DFT results

Compound  System  Theory  Remark  Lowest segregation energy relative to the same kind of site in bulk RuAl (negative if bound) [eV]
Sn substituting for Ru at the Σ3 (112)[1-10] symmetric tilt grain boundary in CsCl-type RuAl  1.15 solute atoms per nm²  r2SCAN  not checked against measurements  -0.50